{"formula": "bare Ru(0001)", "case": "reaction Ru(EtCp)2 → C14H17Ru* + H* (by C-H scission; Ru(EtCp)2 = bis(ethylcyclopentadienyl)ruthenium) at a full inhibitor layer of pentanenitrile (bound by BuCN → C5H8N* + ½ H2; 2.5 per nm²), less one molecule per cell,, 1.57 nm² cell", "xc": "r2SCAN+rVV10", "r‡(C–H) for the reacting atoms [Å]": 1.47, "r‡(H–Ru) for the reacting atoms [Å]": 1.74, "r‡(C–Ru) for the reacting atoms [Å]": 2.22}
{"formula": "bare W(110)", "case": "reaction Ru(tmm)(CO)3 → C7H5O3Ru* + H* (by C-H scission; Ru(tmm)(CO)3 = tricarbonyl(trimethylenemethane)ruthenium) at a full inhibitor layer of pyridine (bound by pyridine → C5H4N* + ½ H2; 4.7 per nm²), less one molecule per cell,, 1.48 nm² cell", "xc": "r2SCAN+rVV10", "remark": "the inhibitors move aside, over an unknown barrier", "r‡(C–H) for the reacting atoms [Å]": 1.56, "r‡(H–W) for the reacting atoms [Å]": 1.82, "r‡(C–W) for the reacting atoms [Å]": 2.32}